| crystal | space group | method | computed energy band gap [eV] |
|---|---|---|---|
| monoclinic Hf3NbAl2 | #12 | HSE06 | 0.00 |